Simulation summary

ordered Rb0.5K0.5SbS2 (C2) by TASK (remark: doubtful) → mean electron mass 0.99 m_e
Hf2ZrS3Se3 (P3m1) by rVV10 (remark: doubtful: the gap is so narrow that the bands may be inverted) → mean electron mass 0.59 m_e
InAlTe$_{3}$ (P2$_{1}$/m, No. 11) by DFT (LDA) → mean electron mass 0.44 m_e
Li$_{2}$CaSiS$_{4}$ (I-42m, No. 121) by DFT-r2SCAN → mean electron mass 0.48 m_e